We ran r²SCAN+rVV10 on HfPS₂ [P3̄m1] and found that its formation energy is -1.29 eV/atom.
In the lab, BaSnS2 (P21/c) shows a density of 4.6298 g/cm³ (monoclinic, X-ray density). We ran r²SCAN+rVV10 on BaSnS₂ [P2₁/c] and found that its density is 4.74 g/cm3, its signed distance to the hull of all other phases (positive above) is 37 meV per atom and its cohesive energy E_c is 4.45 eV/atom.
When Mn₂Hg₁₅S₃ [P6̄m2] is calculated with PBEsol, the formation energy is -0.15 eV/atom.
We ran HSE06 on TmBS3 [P63/m] (remark: 4f levels left out) and found that its calculated E_gap is 2.97 eV.
We ran r²SCAN+rVV10 on NiBrCl2 [P-1] and found that its density is 3.63 g/cm3, its signed distance to the hull of all other phases (positive above) is 53 meV per atom and its cohesive energy E_c is 3.05 eV/atom.
We ran PBE on AgSrF₄ [I4/mcm] and found that its calculated direct gap E_g^dir is 0.83 eV.
We ran r²SCAN+rVV10 on CsHgAs [P63/mmc] and found that its modulus of rigidity is 17 GPa and its Young's modulus (Y) is 44 GPa.
When Ca₂Au₂ZnAs [Pmc2₁] (spin-paired calculation) is calculated with r2SCAN, the density is 8.04 g/cm3, the cohesive energy E_c is 3.39 eV/atom and the DOS at the Fermi level is 0.203 per eV per atom.
We ran r²SCAN+rVV10 on NaAgPb2F6 [R3] (remark: without LO-TO splitting) and found that its ω_max(Γ) is 337 cm-1.
When Cs₂AgCrI₆ [P3̄m1] is calculated with r²SCAN+rVV10, the formation energy is -1.04 eV/atom.
When YMn₂As₂ [P3̄m1] is calculated with r2SCAN, the magnetization M is 0.00 Bohr magnetons per atom.
Measurements on Co2Ge (P63/mmc) find a band gap of 0 eV (hexagonal, metallic, no gap). When Ni2In-type dicobalt germanide is calculated with r2SCAN, the calculated E_gap is 0.00 eV.
We ran r2SCAN on NaRa3Os2O9 [P-3m1] and found that its atomic volume is 14.4 Å³/atom.
We ran r²SCAN+U on K₂CoO₃ [Cmcm] and found that its largest atomic magnetic moment is 2.85 μB, its saturation magnetization is 0.00 T and its E(lowest non-FM order) − E(FM) is -327 meV per magnetic atom.
When RbBiCu₂F₈ [I422] is calculated with r2SCAN, the magnetization M is 0.00 Bohr magnetons per atom.
When Sc3Pd3GeAs2 [P-62m] is calculated with r2SCAN, the formation energy is -1.15 eV/atom.
When LiCd2 [Cmcm] is calculated with r2SCAN, the formation energy is -0.22 eV/atom.
We ran r2SCAN on LiCoAs [P-62m] and found that its density is 5.89 g/cm3, its cohesive energy E_c is 3.43 eV/atom and its DOS at the Fermi level is 0.407 per eV per atom.
When Li₃YNiSi₂ [P4/nmm] is calculated with PBE, the calculated E_gap is 0.00 eV.
We ran HSEsol on barium polonide (BaPo) [Fm3̄m] and found that its calculated E_gap is 1.95 eV.
We ran r2SCAN on Ac₂Ni₂Sn [Immm] and found that its density is 9.38 g/cm3, its signed distance to the hull of all other phases (positive above) is 86 meV per atom, its cohesive energy E_c is 4.34 eV/atom and its DOS at the Fermi level is 0.54 per eV per atom.
When WOF₃ [C2] is calculated with r²SCAN+U+rVV10, the formation energy is -2.51 eV/atom.
We ran HSEsol on Cs₇TlI₈ [Fm3̄m] (spin-paired calculation) and found that its atomic volume is 54.4 Å³/atom.
When Tl₂Pb(SeO₄)₂ [R3̄m] is calculated with r2SCAN, the density is 6.98 g/cm3, the signed distance to the hull of all other phases (positive above) is -11 meV per atom and the cohesive energy E_c is 3.66 eV/atom.